formula & case & method & remark & E$_{th}$ (thermochemical, 0 K) [eV] \\
\hline
the gas-phase ion-pair formation e⁻ + WO(NH2) → W(NH2)⁺ + O⁻ + e⁻ & - & B2GP-PLYP-D3(BJ)//ωB97X-D3(BJ) & not checked against measurements & 12.99 \\
the gas-phase dissociative electron attachment e⁻ + SeO(OH) → SeO + OH⁻ & - & r2SCAN-D4//ωB97X-D3(BJ) & not checked against measurements & 0.92 \\
gas-phase DI channel e⁻ + WSCl$_2$ → 2e⁻ + WCl$_2$⁺ + S & - & B2GP-PLYP-D3(BJ)//ωB97X-D3(BJ) & not checked against measurements; a ground state's spin is unsure & 13.68 \\
gas-phase negative ion formation via e⁻ + SiH$_2$ClI → SiHClI⁻ + H & - & B2GP-PLYP-D3(BJ)//ωB97X-D3(BJ) & not checked against measurements & 1.18 \\
gas-phase reaction e + LuOF → LuO + F⁺ + 2e & - & PBE0-D3(BJ)//ωB97X-D3(BJ) & not checked against measurements & 22.97 \\
the gas-phase dissociative electron attachment e⁻ + SiH(NCO) → SiH + NCO⁻ & - & r2SCAN-D4//ωB97X-D3(BJ) & not checked against measurements & 1.25 \\
gas-phase ion-pair formation e⁻ + BuPO3H2 → nBu⁺ (rearranged) + PO(OH)2⁻ + e⁻ & parent molecule: butylphosphonic acid & ωB97M-V//ωB97X-D3(BJ) & not checked against measurements & 8.43 \\
H⁻ production by DEA to gas-phase CH$_2$FCH$_2$ with C$_2$H$_3$F as the neutral fragment & parent molecule: 2-fluoroethyl radical & PBE0-D3(BJ)//ωB97X-D3(BJ) & not checked against measurements & 0.87 \\
the gas-phase dissociative electron attachment e⁻ + MnCp(NH2) → MnCp + NH2⁻ & - & r2SCAN-D4//ωB97X-D3(BJ) & not checked against measurements & 2.55 \\
the gas-phase dissociative ionization e⁻ + Nb(NtBu)F3 → NbF3 + NtBu⁺ (rearranged) + 2 e⁻ & - & PBE0-D3(BJ)//ωB97X-D3(BJ) & not checked against measurements; a ground state's spin is unsure & 11.45 \\
gas-phase dissociative electron attachment e⁻ + Rh(C5Me5)(CO) → Rh(C5Me5)⁻ + CO & - & ωB97M-V//ωB97X-D3(BJ) & not checked against measurements; a ground state's spin is unsure & 1.38 \\
the gas-phase ion-pair formation e⁻ + SiF(NH2)2 → SiF(NH2)⁺ + NH2⁻ + e⁻ & - & PBE0-D3(BJ)//ωB97X-D3(BJ) & not checked against measurements & 11.22 \\